{"formula": "GaB4N4Sb", "sg": "#44", "xc": "r²SCAN", "density [g/cc]": 5.187, "nearest-neighbor distance averaged over all atoms [Å]": 1.728, "a [Å]": 2.700, "unit cell dimension b [Å]": 2.704, "c-axis lattice parameter [Å]": 25.50, "first-shell ⟨d⟩ at the N site [Å]": 1.598}
{"formula": "A15 Mo", "xc": "r²SCAN", "density [g/cc]": 10.03, "nearest-neighbor distance averaged over all atoms [Å]": 2.588, "a [Å]": 5.028, "first-shell ⟨d⟩ at the Mo site [Å]": 2.897, "expt.": "Mo (bc cubic, Im-3m): density = 10.2 g/cm³ (293 K)"}
{"formula": "In3AlP2As2", "sg": "#160", "xc": "r²SCAN", "density [g/cc]": 4.718, "nearest-neighbor distance averaged over all atoms [Å]": 2.513, "a [Å]": 4.171, "c-axis lattice parameter [Å]": 40.88, "mean distance d_avg of the 4 nearest atoms from the In site [Å]": 2.580}
{"formula": "Sn2S3Se", "sg": "#156", "xc": "rev-vdW-DF2", "density [g/cc]": 5.008, "nearest-neighbor distance averaged over all atoms [Å]": 2.694, "a [Å]": 3.704, "c-axis lattice parameter [Å]": 11.51, "mean distance d_avg of the 6 nearest atoms from the Sn site [Å]": 2.705}